Within rev-vdW-DF2, CH2CH* → CH2C* + H* on Rh(111) (remark: this method missed its lab check) is found to have an activation energy (Ea) relative to the adsorbed reactant state of 0.13 eV. Within r²SCAN, the V_Ta–F complex in tantalum nitride (P-6m2, #187) (F with 2 Ta and 4 N neighbors) is found to have a closest F-Ta contact of 1.98 Å, a closest F-N contact of 2.29 Å and a d(F–V_Ta) with the vacancy at the nearest ideal Ta site of 1.27 Å. gaseous Mo2(iPr-amd)2(OAc)2 (from the crystal with space group P-1, 1 formula unit per primitive cell) was studied in r2SCAN on an unrelaxed geometry taken from a crystal, where its energy of the S = 1 state relative to the S = 0 state equals 146 kJ/mol, its energy of the S = 2 state relative to the S = 0 state equals 467 kJ/mol and its energy of the S = 3 state relative to the S = 0 state equals 780 kJ/mol. tantalum (Im-3m, #229) ((112)[-1-11] shear superimposed on a constant hydrostatic tensile stress of 2 GPa, other stress components relaxed, stress and strain relative to the hydrostatic state) was studied in RPBE (remark: not checked against measurements; in r2SCAN an instability sets in before the peak), where its τ_ideal (true shear stress, first peak) equals 5.76 GPa and its γ_eng at τ_peak equals 19.1 %. Within r2SCAN-D4//ωB97X-D3(BJ), gaseous MoCp(OMe)2 (name: (cyclopentadienyl)dimethoxomolybdenum) is found to have an electronic energy of the S = 3/2 state relative to the S = 1/2 state of 0.05 eV. Within HSE, the Ti vacancy (VTi) in anatase (titanium dioxide) (charge 0, spin 1, about C1 symmetry, nucleus: O with 3 Ti at 1.94 to 1.97 Å, 2.86 Å from the atom with the most spin) (remark: the state is in doubt) is found to have a ¹⁷O hyperfine coupling (Axx + Ayy + Azz)/3 of -1.51 MHz, an anisotropic ¹⁷O hyperfine coupling constant b (A∥ = a + 2b) of -1.06 MHz, an electric quadrupole interaction constant eQV_zz/h of O-17 of -1.09 MHz, a quadrupolar asymmetry parameter ηQ of 0.29, a net spin within the atom's Voronoi cell of 0.010 electrons and an atomic p spin population ρp (PAW sphere) of 0.008 electrons. Within r²SCAN, an O atom (bonded to 3 In; 3.12 Å from the defect) at an O vacancy holding one H (charge +1; as H on metal; the missing O was bonded to 4 In; nearest metals In at 2.0 Å, In at 2.3 Å, In at 2.5 Å, In at 2.7 Å and In at 3.6 Å) in amorphous In-Ga-Zn-O (In:Ga:Zn = 2:1:1) (remark: not checked against measurements; a learned potential made the glass; without the cell's charged background, about 0.2 eV higher per unit of positive charge; with the core hole its sign may differ) is found to have an initial-state O 1s core-level shift (CLS) from the mean O binding energy in the defect-free film of -0.23 eV and a change in the atom's initial-state O 1s binding energy on introducing the defect of 0.13 eV. O at an interstitial site (O_{i}) in 4H-silicon carbide (4H polytype, charge -1, spin 1/2, about Cs symmetry, nucleus: C with 4 Si at 1.88 to 1.90 Å, 3.6 Å from the atom with the most spin) was studied in DD-PBE0 on HSE06 geometries (remark: this charge is never the stable one; probably depends on the cell's size), where its carbon-13 contact hyperfine coupling equals 32.6 MHz, its dipolar part of the ¹³C hyperfine interaction, (A∥ − A_iso)/2 equals 0.31 MHz and its net spin within the atom's Voronoi cell equals 0.007 electrons. Within HSE, Na at an interstitial site (Na_{i}) in alpha-quartz silica (M_tot = 1 μ_B at q = 0, M_tot = 0 μ_B at q = -1, metastable state at q = 0) (remark: one charge is never the lowest (negative U)) is found to have an acceptor ionization energy (0/−) of 5.36 eV and a trap depth Ec − Et (0/−) of 2.47 eV. Within rev-vdW-DF2, the surface reaction CHNH(ad) → CH(ad) + NH(ad) on Si-terminated MoSi2(10-11) (hexagonal phase) (remark: not checked against measurements) is found to have a ΔE_rxn (species adsorbed separately) of -0.34 eV. Within r²SCAN, an O atom (bonded to 2 In and 1 Ga; 2.50 Å from the defect) at an O vacancy holding one H (charge -1; as H on metal; the missing O was bonded to 3 In and 1 Ga; nearest metals In at 1.6 Å, In at 1.7 Å, In at 2.5 Å, In at 3.3 Å and In at 3.4 Å) in amorphous In-Ga-Zn oxide (In:Ga:Zn = 4:1:1) (remark: such values missed their lab check; a learned potential made the glass; it may ionize in a larger cell; metals trap two of the electrons, and in HSE06 such forms are almost never as stable as charge +1) is found to have a C_Q (e²qQ/h) of ¹⁷O of 6.00 MHz and a ηQ of 0.48. Within rev-vdW-DF2, the band of the Ge-H stretch of GeH bonded to two Ge (one mode per cell) at the reacting site after the step GeH3* → GeH* + H2(g) (at two bonded surface atoms (Ge-GeH3 and Ge-H)) on otherwise H-covered Si(110) (1.3 nm² cell) (remark: the product may have lower forms) is found to have a mean length of the bonds involved in the stretch of 1.603 Å. H migration toward the interior of Al3Sc at its Al/Sc-terminated (111) facet (1.1 H nm⁻², initial state: lowest-energy site ≤ 2.15 Å deep, final state: lowest-energy site 2.15–4.3 Å deep) was studied in RPBE on rescaled rev-vdW-DF2 geometries (remark: not checked against measurements), where its overall energy barrier without zero-point correction equals 0.33 eV. The reaction HF(g) → F(surface) + 1/2 H2(g) on Ru(0001), with a quarter layer of O in hcp hollows (2×2), after adsorbing 15.9 F per nm² (1.01 nm² cell) was studied in rev-vdW-DF2//r2SCAN+rVV10 (remark: r2SCAN+rVV10 missed its lab check; a rebuilt layer, which a real surface needn't reach), where its cumulative average reaction energy up to this coverage, starting from zero equals 0.35 eV. Li2AgSn (Fm-3m, #225) (r²SCAN geometry) was studied in r2SCAN + Boltzmann transport with a constant mean free path (remark: this method missed its lab check; the lattice has imaginary phonons at 295 K in one or more functionals), where its apparent charge-carrier density from the modulus of the mean Hall constant at 295 K equals 9.03 ×10²² cm⁻³ and its μ_Hall/ℓ (T = 295 K, MFP ℓ in nm) equals 0.659 cm²/Vs. Within scalar-relativistic ωB97M-V, an isolated pair of neutral Mg and Zn atoms (lowest electronic state found, relative to the separate atoms) (remark: not checked against measurements) is found to have an interaction energy at a separation of 1.8 Å of 4.390 eV, an interaction energy at a separation of 2 Å of 2.446 eV, an interaction energy at a separation of 2.2 Å of 1.343 eV, an interaction energy at a separation of 2.4 Å of 0.720 eV, an interaction energy at a separation of 2.6 Å of 0.371 eV and an interaction energy at a separation of 2.8 Å of 0.176 eV. Within ωB97M-V/SMD//B3LYP-D4, the aqueous-phase oxidation of GeH2(SiH3)-SiH3 (a model cluster for SiGe) with H2O2 at the Ge-Si bond (3 extra explicit H2O, [etchant] = 1 M, multistep oxidation pathway) (remark: this method missed its lab check; ωB97M-V's barriers for Ge and SiGe are far above those from measured etch rates) is found to have a gas-phase electronic component of the free-energy barrier at 25 °C of 67.7 kJ/mol, a ΔΔG‡_solv (continuum model, 25 °C) of 12.4 kJ/mol, a zero-point vibrational energy (ZPVE) contribution to the Gibbs energy of activation at 25 °C of -2.1 kJ/mol, a thermal enthalpy part of the Gibbs energy barrier at 25 °C of -2.9 kJ/mol and an entropic barrier −TΔS‡ at 25 °C of 56.6 kJ/mol. one nickel atom on an unsupported, defect-free monolayer of 1T-PtSe2 was studied in HSE06+rVV10 on r2SCAN+rVV10 geometries (remark: not checked against measurements; may not be converged), where its barrier to cross the sheet from its landing position equals 0.80 eV. Within BEEF-vdW on rev-vdW-DF2 geometries, an ordered monolayer of the alkyne C20H38 (R-C≡CH → RCC* + ½ H2, R = octadecyl) on pristine (111) facet of Au (remark: this kind of calculation missed its lab check; without the herringbone reconstruction) is found to have a surface coverage that minimizes the energy per molecule (out of 3.92, 4.58 and 5.49) of 5.49 molecules/nm². AlH2I(a) → AlHI(a) + H(a) on the Al-terminated (110) face of Al3Ta was studied in harmonic transition-state theory on rev-vdW-DF2 (remark: this method missed its lab check on barriers), where its log10(k1/s⁻¹), forward step, T = 200 °C equals 6.2, its log10(k1/s⁻¹), forward step, T = 300 °C equals 7.5, its log10(k1/s⁻¹), forward step, T = 400 °C equals 8.5 and its log10 of the reactive sticking probability at 300 °C equals 0.0. Within RPBE-D3//r2SCAN+rVV10, SiH3(NiPr2) on AlN(0001) terminated by a 3:1 mix of NH2 and NH3 on the top Al atoms (1.00 intact molecules per nm²) (remark: not checked against measurements; the slab has an unscreened polarization field) is found to have an Ead (negative values indicate attraction to the surface) of -0.54 eV. The Ge vacancy (VGe) in quartz-type germania (net charge -4 e) was studied in r²SCAN, where its Ge Bader charge (one atom, 3.6 Å from the defect center) equals 2.49 e, its mean Bader charge per atom for 2 O atoms lying 3.9 Å from the defect center equals -1.25 e, its mean Bader charge per atom for 2 Ge atoms lying 4.3 Å from the defect center equals 2.49 e, its mean Bader charge per atom for 2 O atoms lying 4.3 Å from the defect center equals -1.24 e, its O Bader charge (one atom, 4.7 Å from the defect center) equals -1.27 e and its mean Bader charge per atom for 2 O atoms lying 4.8 Å from the defect center equals -1.27 e. m-Hf0.75Zr0.25O2 (space group P21/c) with uncompensated oxygen vacancies at 4.69% of oxygen sites (fully relaxed, single Hf24Zr8O61 SQS) was studied in r2SCAN+rVV10 (remark: not checked against measurements), where its min(apc, bpc, cpc) equals 5.090 Å, its length of the middle pseudocubic axis equals 5.200 Å and its max(apc, bpc, cpc) equals 5.234 Å. A Ga atom (bonded to 4 O and 1 H; to 5 O without the defect; 1.82 Å from the defect) at an O vacancy holding one H (charge +1; as H on metal; the missing O was bonded to 1 In, 1 Ga and 1 Zn; nearest metals Ga at 1.8 Å, Zn at 1.9 Å, In at 2.2 Å, Zn at 3.2 Å and Ga at 3.2 Å) in melt-quenched amorphous InGaZnO4 (quench rate 270 K/ps) was studied in HSE06 on r2SCAN geometries (remark: such values missed their lab check; a learned potential made the glass), where its C_Q(⁷¹Ga) equals -17.9 MHz. Within B2GP-PLYP-D3(BJ)//ωB97X-D3(BJ), the gas-phase ion-pair formation e⁻ + GaMe2(CF3) → GaMe2⁺ + CF3⁻ + e⁻ (remark: not checked against measurements) is found to have a thermodynamic threshold energy at 0 K of 7.47 eV. the surface reaction cyclo[CH(SiH3)CHCHCHCH](ads) → Cp(ads) + SiH3(ads) on Si-terminated MnP-type RhSi(011) (b < a < c setting) was studied in rev-vdW-DF2 (remark: this method missed its lab check; a pose with a barely broken bond is lower; it probably has a faster way to split; only an estimate, as no saddle converged), where its activation energy (Ea) relative to the adsorbed reactant state equals 0.37 eV. Yb-doped monoclinic HfO2 (P21/c) with Yb on 18.8% of cation sites and charge-compensating vacancies on 4.69% of O sites (fully relaxed, single Hf26Yb6O61 SQS) was studied in GGA-PBEsol, where its mean static relative permittivity at constant strain equals 17.2, its smallest principal static relative permittivity, strain-clamped equals 15.2, its intermediate principal component of the static permittivity tensor (clamped) equals 17.6 and its largest principal static εr at constant strain equals 18.7. Within ωB97X-D3(BJ), the gas-phase protolysis Ir(EtCp)(cod) + N2H4 → Ir(NH2NH)(cod) + EtCpH (EtCpH: 1-ethylcyclopentadiene, cod: 1,5-cyclooctadiene) is found to have a molar activation entropy from infinitely separated reactants along the singlet reaction path at 1 bar and 298 K of -176.7 J/(mol K) and a zero-point energy correction to the activation enthalpy from separated reactants (singlet pathway) of -6.3 kJ/mol. Pt on Ga's site in zinc-blende GaAs (F-43m) (net spin 1 μB at charge 0 and 0 μB at charge -1) was studied in HISS (remark: the spin is unsure; a lower electronic state was found; from an extrapolated curve; such barriers missed their lab check, and real ones can be far lower), where its classical activation energy for hole capture at charge -1, from the CC diagram equals 0.41 eV. H2 adsorbed on amorphous Si3N4 with 4.3 NH2 and 4.3 NH per nm², carrying the product of N-H* + Ru(C6H6)(chd) → N-Ru(C6H6)(chd·H)* (1.16 nm² supercell) was studied in transition-state theory on rev-vdW-DF2//r2SCAN+rVV10 (remark: not checked against measurements; one patch of a glass that a learned potential made; the precursor's own reaction is doubtful; the slab has a lower form), where its Arrhenius E_des for intact molecular desorption at 250 °C equals 0.05 eV, its log10 of the rate coefficient for molecular desorption in s⁻¹ at 150 °C equals 12.4, its log10 of the rate coefficient for molecular desorption in s⁻¹ at 250 °C equals 12.5, its log10 of the rate coefficient for molecular desorption in s⁻¹ at 350 °C equals 12.6 and its log10 of the rate coefficient for molecular desorption in s⁻¹ at 450 °C equals 12.6. Within r2SCAN ΔSCF on HSE06 geometries, a Ga atom (bonded to 4 N at 1.90 to 1.93 Å; 1.9 Å from the defect's centre; 1.5 Å into the GaN from the interface at the N face (000-1) of GaN) at an N dangling bond (backed by three Ga) (charge 0; spin moment 1 μB; 1.0 Å into the GaN from the interface at the N face (000-1) of GaN) in a stack of SiO2 on the polar faces of GaN (remark: atoms' shifts narrowly missed their lab check; one small model of the interface; the mean of any spin-split line) is found to have a Ga 2p core-level shift relative to the same atom in the defect-free structure of -0.12 eV. The etch step (*Ge)SiCl3 + *Ge-Cl → *Ge-*Ge + SiCl4(g), where the two that stay were already bonded before the step (SiCl4 leaving, with a neighbour's Cl; once the site has reacted with 2 HCl) on (2×1)-reconstructed Si0.5Ge0.5(100) surface with each dimer atom terminated by one chlorine atom (initial d(Si-Cl) = 2.03, 2.03, 2.04 Å and d(Si-Ge) = 2.43 Å at the reacting Si, 2.43 Å bond broken, cell area 1.22 nm²) was studied in r2SCAN+rVV10 (remark: includes the strain of a crowded layer; may include the relief of strain in an etched pit; one random arrangement of the alloy), where its change in outward dipole moment per cell after the reaction step and removal of any gaseous product, relative to the surface before the step equals 0.13 e Å.